compound & space group & method & calculated electronic band gap [eV] \\
\hline
Mo2Nb & Cmmm, orthorhombic & LDA & 0.00 \\